{"formula": "monoclinic HfO2", "case": "(H(i)–F(O)) defect complex, most stable configuration of each charge state", "xc": "DD-r²SCAN", "remark": "not checked against measurements", "lowest principal value of the elastic dipole (positive if it expands the crystal) (charge 0) [eV]": -2.7, "middle principal value of the elastic dipole (positive if it expands the crystal) (charge 0) [eV]": 1.5, "highest principal value of the elastic dipole (positive if it expands the crystal) (charge 0) [eV]": 5.6}
{"formula": "4H-SiC", "case": "(P(Si)–B(C)) defect complex, most stable configuration of each charge state", "xc": "HSE", "remark": "not checked against measurements", "lowest principal value of the elastic dipole (positive if it expands the crystal) (charge +1, Fermi level at the valence band top) [eV]": -1.7, "middle principal value of the elastic dipole (positive if it expands the crystal) (charge +1, Fermi level at the valence band top) [eV]": 4.0, "highest principal value of the elastic dipole (positive if it expands the crystal) (charge +1, Fermi level at the valence band top) [eV]": 7.2}